DFT results

Q: What does r2SCAN+U give for ZnNi12O6(OH)10F4 [No. 12]?
A: The rigidity modulus is 48 GPa and the tensile modulus is 124 GPa.

Task: estimate the r2SCAN+rVV10 result for Ag4Nb5MoO15F5 [No. 1].
Answer: rigidity modulus 28 GPa and tensile modulus 75 GPa